Simulation summary

an orthorhombic intermetallic Mg4La2PtPd(010) slab (Amm2, #38) (10.7 Å thick) was studied in r2SCAN, where its density of states within about 0.2 eV of the Fermi level equals 0.701 states/eV per atom.
Within PBEsol, La3Co2Si2N3 (I4/mmm) is found to have a volume of 15.4 Å³/atom.
Ru2Rh2Co5 (Imm2) was studied in r2SCAN, where its mean distance from Ru to its 12 nearest neighbours equals 2.608 Å.
Within r2SCAN+D3(BJ)-ATM, a neutral native sulfur interstitial in trigonal BaZnS2O8 (P-3, #147) (36-atom cell, chemical potentials of the pure elements) is found to have a defect formation energy of 3.59 eV.
Within r2SCAN, a rhombohedral intermetallic FeCoPtNi(11-20) slab (R3m, #160) (3.9 Å thick) is found to have a work function of 4.68 eV.
Within LDA, the (10-10) facet of trigonal MgCd2Se3 (magnesium cadmium selenide) (P-3m1, #164) (10.3 Å thick) is found to have a computed smallest direct gap of 0.373 eV.
A neutral iron antisite on the zirconium site in rhombohedral intermetallic Zr2Fe3Ni (R-3m, #166) (simulation box of 24 atoms) was studied in mBEEF (remark: not the ground state), where its density of states within about 0.4 eV of the Fermi level equals 0.897 states/eV per atom, its spin polarisation near the Fermi level equals -44.90 %, its net spin moment of the cell equals 23.21 μB and its largest spin moment on one atom equals 2.783 μB.
monoclinic ordered Ta0.25Nb0.75W2 (Cm, #8) was studied in PET-OMAD-S (machine-learned potential), where its bulk modulus equals 245 GPa.